Simulation summary

Task: estimate the r2SCAN on r2SCAN+rVV10 geometries result for a surface Ru atom (bonded to 9 Ru, and to 2 O of the adsorbate; 0.1 Å above the adsorbate-free surface's top heavy atom) beside reacted O2 (split into 2 × O (on Ru)) on bare Ru(0001) (coverage 0.99 per nm²) (remark: other products may be lower).
Answer: ground-state partial charge on Ru from Bader analysis 0.43 e and Bader charge of Ru with the core hole (hole charge included) 0.11 e

Task: estimate the r2SCAN on r2SCAN+rVV10 geometries result for a surface Ru atom (bonded to 6 Al and 4 Ru, and to F of the adsorbate; level with the adsorbate-free surface's top heavy atom) beside intact adsorbed TiF4 on clean (110) surface of RuAl (θ = 1.00 nm⁻²).
Answer: ground-state partial charge on Ru from Bader analysis -1.54 e and Bader charge of Ru with the core hole (hole charge included) -1.41 e